Calculated properties

With DFT-r2SCAN, we obtain for tetragonal CaPdF4 (space group I4/mcm) a maximum local magnetic moment of 1.41 Bohr magnetons and a magnetisation μ_0M of 0.29 T.
With r²SCAN+U, we obtain for Ni3(AsO4)2 (space group P21/c) a calculated density of 5.08 g cm⁻³ and a decomposition energy ΔE_d (compound minus competing phases) of 19 meV/atom. When Ni3(AsO4)2 (xanthiosite, P21/c) is measured, the density is 5.37 g/cm³ (measured specific gravity).
With DFT-r2SCAN, we obtain for tetragonal Na2HgO2 (space group I4/mmm) an enthalpy of formation of -1.21 eV per atom.
Calculations on a N interstitial in rhombohedral CaGdO2 (space group R-3m) with DFT-r2SCAN yield a ΔM_tot of the cell on adding one N atom of 0.17 Bohr magnetons.
With r²SCAN+rVV10, we obtain for a neutral Ag vacancy in orthorhombic Cs2Ag2TiTe4 (space group C222) a total magnetic moment difference (cell with one vacancy minus perfect cell) of 0.00 Bohr magnetons.
Calculations on trigonal Mg2VO3 (space group P-3m1) with DFT-r2SCAN yield an incompressibility of 174 GPa.
With r²SCAN+rVV10, we obtain for monoclinic CsAsTe2 (space group P21/c) a modulus of rigidity (G) of 8 GPa and an E of 21 GPa.
With DFT-r2SCAN, we obtain for the (221) surface of Heusler MgNi2In (space group Fm-3m) (no spin) a surface energy γ of 1.44 J/m2.
With DFT-HSE06, we obtain for triclinic ZnNi9O10 (space group P-1) a calculated E_g of 4.13 eV.
With DFT-HSE06, we obtain for trigonal Ba3Si6O9N4 (space group P3) a calculated minimum direct band gap of 6.29 eV, a calculated E_g (with SOC) of 6.01 eV, a calculated density of 4.17 g cm⁻³ and a decomposition energy ΔE_d (compound minus competing phases) of -12 meV/atom.
With DFT-r2SCAN, we obtain for tetragonal BaCaO2 (100) (space group I41/amd) a surface energy γ of 0.47 J/m2.
Calculations on AgAsSe2 (space group P-1) (no spin) with r²SCANh yield an enthalpy of formation of -0.09 eV per atom. Measurements on AgAsSe2 (phase not stated) find a formation enthalpy of -54.4 kJ/mol, or -0.141 eV/atom (298 K, EMF).
Calculations on monoclinic Li4Ni3Mn3W2O16 (space group Cm) (element: Mn) with PBEsol+U+V (U and V by linear response) yield a maximum local magnetic moment (PBEsol+U+V) of 3.34 Bohr magnetons.
With DFT-r2SCAN, we obtain for monoclinic Hf3Ni7Si4 (112) (space group C2/m) (remark: on (112), with the saddle 0.76 eV below the gas) a ΔE‡_diss from H2S(g) (r²SCAN) of 0.00 eV.
Calculations on the (121) surface of Cu4Si (space group I4/m) with RPBE yield an adsorption energy of atomic nitrogen at the GGA-RPBE level of 0.90 eV.
Calculations on rhombohedral Li6MgGa2 (space group R-3m) with r²SCAN+rVV10 yield an enthalpy of formation of -0.19 eV per atom.
With DFT-r2SCAN, we obtain for orthorhombic Pd2Te (space group Pnma) a modulus of rigidity (G) of 12 GPa and an E of 34 GPa.
Calculations on monoclinic Li4Ni3MnFe2W2O16 (010) (space group Cm) with r²SCAN+U (remark: with the H2O split) yield an adsorption energy for H2O bound to a cationic metal or metalloid centre of -1.73 eV and an adsorption energy difference (H2O minus NH3) at a metal or metalloid cation site of -0.49 eV.
Calculations on triclinic Rb2Pb4O7 (space group P-1) with DFT-r2SCAN yield a calculated density of 7.40 g cm⁻³, a decomposition energy ΔE_d (compound minus competing phases) of -7 meV/atom and a cohesive energy of 3.78 eV per atom.
With DFT-r2SCAN, we obtain for a neutral Pt vacancy in hexagonal Li4PtIn (space group P6/mmm) a total magnetic moment difference (cell with one vacancy minus perfect cell) of 0.00 Bohr magnetons.
Calculations on rock-salt indium monotelluride (210) with r²SCAN+rVV10 yield a work function φ of 4.44 eV.
With DFT-r2SCAN, we obtain for Y3Au4Al7 (space group Immm) a magnetization M of 0.00 μB per atom.
Calculations on rhombohedral CoIr4 (space group R-3m) with DFT-r2SCAN yield an incompressibility of 337 GPa.
Calculations on tetragonal PrMgGe (space group P4/nmm) with DFT-r2SCAN yield a mean atomic volume of 24.1 A^3/atom.